Calculated properties

Calculations on VMoP2(10-10) surface (space group P-3m1) (10.9 Å film) with r2SCAN yield a work function of 4.9 eV.